DFT results

According to an optimally tuned hybrid (PBE-based), silver thiophosphate (Pmn2₁) has a tuned short-range Hartree–Fock exchange fraction of 27.7 % and a position variance ⟨r²⟩ − ⟨r⟩² of the tuning Wannier function of 3.15 Å². According to an optimally tuned hybrid (PBE-based), chalcopyrite BeSnAs₂ has a tuned short-range Hartree–Fock exchange fraction of 24.0 % and a position variance ⟨r²⟩ − ⟨r⟩² of the tuning Wannier function of 6.95 Å². At the an optimally tuned hybrid (PBE-based) level, Ga3SiCN3 (P3m1) shows a tuned short-range Hartree–Fock exchange fraction of 24.2 % and a position variance ⟨r²⟩ − ⟨r⟩² of the tuning Wannier function of 2.26 Å². According to an optimally tuned hybrid (PBE-based), Ag₂BeSnS₄ (I-4) has a tuned short-range Hartree–Fock exchange fraction of 27.0 % and a position variance ⟨r²⟩ − ⟨r⟩² of the tuning Wannier function of 2.12 Å². According to an optimally tuned hybrid (PBE-based), ZnGaAsS (R3m) has a tuned short-range Hartree–Fock exchange fraction of 27.4 % and a position variance ⟨r²⟩ − ⟨r⟩² of the tuning Wannier function of 3.23 Å². At the an optimally tuned hybrid (PBE-based) level, Y₂ZrO₅ (C2/c) shows a tuned short-range Hartree–Fock exchange fraction of 25.4 % and a position variance ⟨r²⟩ − ⟨r⟩² of the tuning Wannier function of 1.18 Å². At the an optimally tuned hybrid (PBE-based) level, Tl₄As₂S₅ (Cm) shows a tuned short-range Hartree–Fock exchange fraction of 21.2 % and a position variance ⟨r²⟩ − ⟨r⟩² of the tuning Wannier function of 2.86 Å². At the an optimally tuned hybrid (PBE-based) level, Cu₂MgSiS₄ (Pmn2₁) shows a tuned short-range Hartree–Fock exchange fraction of 25.8 % and a position variance ⟨r²⟩ − ⟨r⟩² of the tuning Wannier function of 3.41 Å². According to an optimally tuned hybrid (PBE-based), SrSn3S4 (Pm) has a tuned short-range Hartree–Fock exchange fraction of 32.5 % and a position variance ⟨r²⟩ − ⟨r⟩² of the tuning Wannier function of 2.20 Å². According to an optimally tuned hybrid (PBE-based), Sr₂ZrO₄ (P4₂/ncm) has a tuned short-range Hartree–Fock exchange fraction of 25.5 % and a position variance ⟨r²⟩ − ⟨r⟩² of the tuning Wannier function of 1.29 Å². At the an optimally tuned hybrid (PBE-based) level, ZnAl₂GeN₄ (Pmn2₁) shows a tuned short-range Hartree–Fock exchange fraction of 25.1 % and a position variance ⟨r²⟩ − ⟨r⟩² of the tuning Wannier function of 1.63 Å². According to an optimally tuned hybrid (PBE-based), Ga₂SiS (I-42d) has a tuned short-range Hartree–Fock exchange fraction of 23.8 % and a position variance ⟨r²⟩ − ⟨r⟩² of the tuning Wannier function of 2.61 Å². According to an optimally tuned hybrid (PBE-based), bismuth oxyiodate (Pca2₁) has a tuned short-range Hartree–Fock exchange fraction of 23.6 % and a position variance ⟨r²⟩ − ⟨r⟩² of the tuning Wannier function of 0.97 Å². At the an optimally tuned hybrid (PBE-based) level, Bi₄O₄Se₃ (Amm2) shows a tuned short-range Hartree–Fock exchange fraction of 20.7 % and a position variance ⟨r²⟩ − ⟨r⟩² of the tuning Wannier function of 3.73 Å². According to an optimally tuned hybrid (PBE-based), K₂LiAlAs₂ (Ibam) has a tuned short-range Hartree–Fock exchange fraction of 31.0 % and a position variance ⟨r²⟩ − ⟨r⟩² of the tuning Wannier function of 3.30 Å². According to an optimally tuned hybrid (PBE-based), Y₃CuGeSe₇ (P6₃) has a tuned short-range Hartree–Fock exchange fraction of 29.7 % and a position variance ⟨r²⟩ − ⟨r⟩² of the tuning Wannier function of 2.82 Å².